Crystal  Symmetry  Theory  Cell volume per atom [A^3/atom]
Hf6ON2  P-31m  r²SCAN  15